Calculated properties

## La₃Ni₃PtSc [Pmm2]
r2SCAN results
crystal density: 7.93 g/cm3
decomposition energy (negative if stable): 86 meV/atom
cohesive energy: 4.94 eV per atom
DOS at EF: 0.78 per eV per atom

## Ir₅Si₄ [P2/m]
r2SCAN results
crystal density: 13.17 g/cm3
decomposition energy (negative if stable): 144 meV/atom
cohesive energy: 6.59 eV per atom
DOS at EF: 0.32 per eV per atom

## C₁₄Cs₂Te₃ [P1]
r2SCAN results
crystal density: 3.25 g/cm3
decomposition energy (negative if stable): 43 meV/atom
cohesive energy: 6.24 eV per atom
DOS at EF: 0.11 per eV per atom

## CaTl₃ [Pm3̄m]
PBEsol results
crystal density: 10.02 g/cm3
DOS at EF: 0.51 per eV per atom